At the HSE06 (partly with r2SCAN force constants) + T-matrix and Boltzmann transport level, Sb on Zn's site in ZnInGaO4 in R3m (ordered model, charge +2, 1 unpaired electron, no free-carrier scattering, 1e20 defects/cm³, averaged over directions) (remark: the same calculation in r2SCAN missed its lab check on dopants that give free carriers; the defect's scattering is probably a little low; leaves out scattering by the defect's spin or reorientation; the real, disordered material conducts heat much less well) shows a lattice thermal conductivity at 200 K of 17.7 W/(m K), a lattice thermal conductivity at 400 K of 9.87 W/(m K) and a lattice thermal conductivity at 600 K of 7.06 W/(m K).